Computed values

gas-phase dissociative electron attachment e⁻ + AlMe(NiPr2) → Al(NiPr2) + CH3⁻ by B2GP-PLYP-D3(BJ)//ωB97X-D3(BJ) (remark: not checked against measurements) -> thermochemical onset at 0 K 1.65 eV
thermal ALD of Rh on Rh(211) from Rh(CH2CHCH2)3, then HCOOH, doses: 10 Pa for 2 s then 100 Pa for 10 s, with 5 s purges by a mean-field microkinetic model on optB88-vdW//rev-vdW-DF2 (worse than guessing on published processes) (remark: this model missed its lab check; every site acts as a step edge in the model; the precursor already loosens a ligand as it lands; the model has no sink for the precursor's carbon, so any that stays limits growth; no sign that the precursor is stable) -> upper temperature limit of the ALD window (scanned from 50 to 400 °C) 400 °C
α-cristobalite SiO2(101) surface with 4.9 single silanol groups per nm², C atom (in C2F3O2; bonded to 3 F and C) of the adsorbed product of the step OH* + CF3COOH → O2CCF3* + H2O, θ = 0.61 nm⁻² by HSE06 ΔSCF on r²SCAN+rVV10 geometries (remark: not checked against measurements; the product may have lower forms) -> ΔBE(C 1s) vs. C bonded to 3 F and C in CF3COOH(g) -0.63 eV
Ge(110) surface with Cl termination, reaction SiH2Cl2(g) + Cl* → H* + SiHCl3(g) (exchange with a surface group; the two bonds swap partners) at a surface Ge atom, periodic surface cell, 1.36 nm² by ωB97M-V//r²SCAN+rVV10 with a CCSD(T) cluster correction (remark: not checked against measurements; includes the strain of a crowded layer) -> activation barrier from the adsorbed state 2.29 eV, transition-state energy relative to the separated reactants 1.94 eV, reverse activation energy from the adsorbed products 3.02 eV, effective energy barrier including the desorption step (largest climb from any state to any later state) 2.29 eV
amorphous Si3N4 with 4.3 NH2 and 4.3 NH per nm², O atom (in C9H10O2Ru; bonded to C) of reacted RuCpEt(CO)2 (inserted into a surface Si-N bond), coverage 0.86 per nm² by PBEsol ΔSCF on r²SCAN+rVV10 geometries (remark: not checked against measurements; one small patch, and a learned potential made the glass; the surface is metastable, as it has a lower form; other products may be lower) -> core-level O 1s binding-energy shift (relative to O bonded to C in gaseous RuCpEt(CO)2) -2.51 eV
one H2 molecule on free-standing graphene with a 21.8° tilt boundary of pentagons and heptagons by r²SCAN+rVV10 (remark: r2SCAN+rVV10 missed its lab check on the few such cases measured) -> E_TS − E_sheet − E_gas for permeation 7.49 eV, ΔE_ads in the physisorption well (negative when bound) -0.048 eV, E_a for membrane permeation (from the physisorbed state) 7.54 eV
gaseous MoO2Cl(NMe2), name: chloro(dimethylamido)dioxomolybdenum by ωB97M-V//ωB97X-D3(BJ) -> r.m.s. radius of the orbital that loses an electron on vertical ionisation 1.9 Å
Cu (space group Fm-3m), interstitial B, most stable site, B next to 6 Cu, B taken from α-rhombohedral B by DFT (r2SCAN) (remark: this method missed its lab check on heats of solution) -> heat of solution without zero-point correction 1.69 eV
the aqueous cleavage of the Sn-O bond of Sn(OH)3-OSn(OH)3 (a cluster model of SnO2) by acetic acid, 3 further explicit waters, etchant at 1 mol/L, a path on which the metal first binds the new group by LC-ωPBE-D3(BJ)/SMD//B3LYP-D4 (remark: this method missed its lab check; includes the metal's uptake of water; the metal may hold too few waters; forms with a further bridge, which can be much lower, were left out) -> ΔG of the reactant complex vs. separated reactants (25 °C) -42.8 kJ/mol, free energy of the Sn–O bond-forming transition state TS1 relative to the isolated reactants at 25 °C -31.6 kJ/mol, G_rel of the intermediate after coordination of a new non-water ligand to the metal and before bond cleavage (25 °C, reference: separated reactants) -86.5 kJ/mol, Gibbs energy of the second transition state relative to the separated reactants (Sn-O forms and Sn-O breaks, 25 °C) -30.8 kJ/mol, relative Gibbs energy of the post-reaction complex (25 °C, separated reactants as zero) -61.8 kJ/mol
low-density amorphous structure of InGaZnO4 at 5.53 grams per cubic centimetre, O atom (bonded to 2 In and 1 Zn; 3.86 Å from the defect) at an O vacancy holding two H (charge 0; as two H on metals; the missing O was bonded to 4 In; nearest metals In at 2.1 Å, In at 2.3 Å, In at 2.3 Å, In at 2.5 Å and Zn at 3.5 Å) by HSE06 on r²SCAN geometries (remark: such values missed their lab check; a learned potential made the glass; the structure isn't a minimum in HSE06) -> oxygen-17 quadrupolar coupling C_Q 5.45 MHz
diamond cubic Si, substitutional bismuth atom, μ_tot(q = +1) = 0 μB, μ_tot(q = 0) = 1 μB by HISS (remark: depends on the cell's size; such values missed their lab check) -> relaxation energy in charge state +1, from the equilibrium geometry of charge state 0 0.01 eV, Huang–Rhys S of the final charge state +1 after a vertical transition at the geometry of charge state 0 0.29, effective phonon energy ħΩ in charge state +1, along the +1/0 configuration coordinate 42 meV, relaxation energy in charge state 0, from the equilibrium geometry of charge state +1 0.01 eV, Huang–Rhys S of the final charge state 0 after a vertical transition at the geometry of charge state +1 0.27, effective phonon energy ħΩ in charge state 0, along the +1/0 configuration coordinate 39 meV
bare Cu2O(111) surface, 1.24 nm^2 surface supercell by r²SCAN+rVV10 -> HOMO level of the slab relative to vacuum -5.03 eV, LUMO level of the slab relative to vacuum -4.17 eV
As dangling bond (backed by one As, one Ga and one In) with added OH near the interface of Al2O3 on As-terminated In0.5Ga0.5As(001), top interface Al2O3/In0.5Ga0.5As(001) with As termination, no. 1, 0.9 Å on the In0.5Ga0.5As side by hybrid DFT (HSE06) (remark: one site in one model; one charge is only metastable; a lower structure may be missing; the passivant also bonds to other atoms; the passivant doesn't stay bonded at the defect; the defect moves or rebonds away from this site; a nearby site is lower; a lower state of another sort isn't counted; this method missed its lab check) -> energy of the 0/-1 transition level relative to the valence-band edge of In0.5Ga0.5As -0.19 eV
an intermediate of the gas-phase ligand exchange TaCl5 + AlH(CH3)2 → TaHCl4 + Al(CH3)2Cl, singlet, with both the old and the new bonds by ωB97M-V//ωB97X-D3(BJ) (remark: not checked against measurements) -> H_rel (298 K, separated reactants as zero) -136.6 kJ/mol
Heusler Ru2NbAl, relaxed using the r2SCAN functional by DFT-PBEsol (remark: it has a gap, or nearly one, in some functional, so may be no metal) -> average Fermi velocity 4.17 ×10⁵ m/s
clean (0001) surface of cobalt, reaction MoCl5 → MoCl4* + Cl* at a full inhibitor layer of 3-hexyne (bound by hexyne → C6H9* + ½ H2; 3.4 per nm²), less one molecule per cell,, 1.47 nm² supercell, gas pressure 10 Pa by transition-state theory on optB88-vdW//r²SCAN+rVV10 (remark: not checked against measurements; no saddle was found; the products lie above the transition state; with estimated vibrations) -> log10(r_fwd / s⁻¹) per site at 400 °C, reverse reaction neglected 4.1
one P atom on ML h-BN (freestanding, no defects) by rev-vdW-DF2 on r²SCAN+rVV10 geometries (remark: barely checked against measurements) -> BE at the most stable site (vs. gas-phase atom, positive if bound) 0.16 eV
gas-phase dissociative electron attachment e⁻ + EtCOMe → CH3CO + C2H5⁻, parent molecule: 2-butanone by r²SCAN-D4//ωB97X-D3(BJ) (remark: not checked against measurements) -> thermochemical onset at 0 K 3.67 eV
an isolated pair of neutral F and Y atoms, lowest electronic state found, spin-unrestricted by scalar-relativistic ωB97M-V (remark: unlike r2SCAN's) -> N_α − N_β at R = 0.7 Å 2, N_α − N_β at R = 1 Å 0.00
free pair of neutral zinc and cesium atoms, lowest electronic state found, interaction energy divided by the bare nuclear Coulomb repulsion by scalar-relativistic r²SCAN (remark: not checked against measurements) -> screening function φ(1.3 Å) 0.00285, screening function φ(1.4 Å) 0.00213, screening function φ(1.5 Å) 0.00160, screening function φ(1.6 Å) 0.00121, screening function φ(1.8 Å) 0.000715, screening function φ(2 Å) 0.000440
clean (110) surface of tungsten, ZrCl4 adsorbed on a full inhibitor layer of (dimethylamino)trimethylsilane (bound by SiMe3(NMe2) → SiC5H14N* + ½ H2; 2.0 per nm²), less one molecule per cell,, 1.48 nm² supercell, gas pressure 10 Pa by transition-state theory on optB88-vdW//r²SCAN+rVV10 (remark: not checked against measurements; with estimated vibrations) -> common logarithm of the fraction of sites occupied by the intact molecule at equilibrium at 250 °C, disregarding reactions 0.0
gaseous V(NMe2)⁺, quartet, cation of: (dimethylamido)vanadium by ωB97X-D3(BJ) -> stockholder (Hirshfeld) charge on V 0.83 e, partial charge of the N(CH₃)₂ ligand by Hirshfeld partitioning 0.17 e, Hirshfeld ρ_s(V) 3.06, dimethylamido ligand spin population from Hirshfeld analysis -0.06
Ti(0001) substrate with a pseudomorphic Pt coating by RPBE (remark: the same calculation in r2SCAN+rVV10 missed its lab check on wetting; the slab's magnetism may be an artefact) -> incremental formation energy per atom of layer 1 vs. unstrained bulk metal (negative values indicate wetting) -1.50 eV, film growth energy per atom for monolayer 2, referenced to the relaxed bulk metal 0.39 eV, film growth energy per atom for monolayer 3, referenced to the relaxed bulk metal 0.26 eV, Δγ for the first monolayer, bulk-metal reference -3.15 J/m2, average energy per atom to desorb the whole first monolayer as free atoms 6.33 eV, E_buried − E_overlayer per film atom, for the first monolayer under the top substrate layer 0.42 eV
Ru(dmbd)(CO)3 adsorbed on Ru(0001) precovered with 7.5 O per nm², 1.59 nm² cell, dmbd: 2,3-dimethylbutadiene by optB88-vdW//rev-vdW-DF2 (remark: the same calculation in rev-vdW-DF2 missed its lab check on clean surfaces; an adsorbed state may be short-lived; a ligand is bound by another atom than usual) -> change in E_ads with respect to the pristine surface (positive = less strongly bound) 1.31 eV
amorphous hydrogenated silicon carbide (a-SiC:H) containing 42 at.% hydrogen (Si40C44H60 model), reaction Si-C + H2 → Si-H + H-C of one molecule with one Si-C bond, at one 2.1 Å bond picked for a low product, with the attacked Si bonded to 4 C, and the leaving C to 4 Si at angles of 98°, 109° and 128° to the bond by r²SCAN+rVV10 (remark: this method missed its lab check on reaction energies; the glass is a bond-switching model) -> ΔG of reaction at 25 °C, 1 bar per gas -0.23 eV, ΔG of reaction at 400 °C, 1 bar per gas 0.30 eV, ΔG of reaction at 900 °C, 1 bar per gas 1.01 eV
amorphous Al2O3 film surface with an areal OH density of 7.2/nm², MoCl5 adsorbed on a full inhibitor layer of butanoic acid (bound by nPrCOOH + OH* → C4H7O2* + H2O; 4.5 per nm²), less one molecule per cell,, 1.11 nm² supercell, gas pressure 10 Pa by transition-state theory on r²SCAN+rVV10 (remark: not checked against measurements; one patch of a glass that a learned potential made; the reference layer relaxed to a lower form; the slab has a lower form; with estimated vibrations) -> common logarithm of the fraction of sites occupied by the intact molecule at equilibrium at 400 °C, disregarding reactions -2.2
hexagonal La2O3 (space group P-3m1), vacancy of La, charge 0, spin 1/2, about C1 symmetry, nucleus: La with 7 O at 2.27 to 2.86 Å, 3.35 Å from the atom with the most spin by hybrid DFT (HSE06) (remark: a lower, rearranged state exists; the state is in doubt) -> spin density integrated over the atom's Voronoi cell 0.004 electrons, integrated s spin density inside the atomic PAW sphere 0.001 electrons, p-projected spin magnetization within the atom's PAW sphere 0.004 electrons, N_d↑ − N_d↓ in the atom's PAW sphere -0.001 electrons
gaseous Ti(SH), name: (sulfanyl)titanium by PBE0-D3(BJ)//ωB97X-D3(BJ) (remark: the doublet is spin-contaminated, so the true gap may differ much) -> doublet-state electronic energy with respect to the quartet state 0.51 eV
baddeleyite-type HfO2, vacancy on the hafnium sublattice, μ_tot(q = 0) = 0 μB, μ_tot(q = -1) = 1 μB by HISS (remark: a lower electronic state was found; the carrier changes its orbital on the way; one vibration describes it poorly; such barriers missed their lab check, and real ones can be far lower) -> Marcus activation energy for electron capture by the defect in charge state 0 0.01 eV
non-crystalline SiOCN with 11 atom % H (represented by Si40O40N18C10H14), reaction Si-O + H2O → Si-OH + H-O of one molecule with one Si-O bond, in the product state for one 1.65 Å bond selected for its low-energy transition state, attacked Si coordinated to 2 O and 2 N, leaving O to 2 Si at 134° to that bond by r²SCAN+rVV10 (remark: the glass is a bond-switching model) -> Si(attacked)–O(leaving) distance 2.66 Å, Si(attacked)–O(molecule) distance 1.65 Å, internuclear distance r from the transferred H to the O of the attacking molecule 3.17 Å, O(leaving)–H(transferred) distance 0.97 Å
zinc-blende InAs, scandium substituting for indium, neutral charge state by PBEsol (partly with r²SCAN force constants) + T-matrix and Boltzmann transport (remark: the same calculation in r2SCAN missed its lab check; the host's gap nearly or wholly closes in this functional) -> defect concentration at which κ_latt(300 K) is 10% below its defect-free value 1e+19 cm⁻³, defect concentration at which κ_latt(300 K) is 50% below its defect-free value 1.7e+20 cm⁻³
BaPdAs2 (space group Cmcm), r2SCAN structure, axes c < a < b by LAK + Boltzmann transport with a constant relaxation time (remark: the same calculation in r2SCAN missed its lab check on Hall coefficients for a constant mean free path; may not be converged; so anisotropic that a polycrystal's value can lie far from the mean) -> ordinary Hall coefficient for B ∥ a and ω_cτ ≪ 1 at 295 K (R_H < 0 for electrons) -5.37 ×10⁻¹⁰ m³/C, ordinary low-field Hall coefficient R_H for B ∥ b at 295 K (negative for electrons) 1.25 ×10⁻¹⁰ m³/C, normal Hall coefficient at 295 K in a weak magnetic field parallel to c (negative for n-type conduction) 7.12 ×10⁻¹⁰ m³/C, ordinary ⟨R_H⟩ (295 K, B → 0, orientation average) 1.00 ×10⁻¹⁰ m³/C